Calculated properties

SiO2 on Si(001) under 1.5% biaxial tension, O atom (bonded to 2 Si at 1.63 to 1.65 Å with an angle of 132°; 3.1 Å from the defect's centre; 1.4 Å into the amorphous SiO2 from the interface) at a Si dangling bond (backed by three Si, a centre of the Pb family) (charge 0; spin moment 1 μB; 0.9 Å into the Si from the interface) in a stack by hybrid DFT (HSE06) (remark: one small model of the interface) => q_O (IAO, ground state) -0.91 e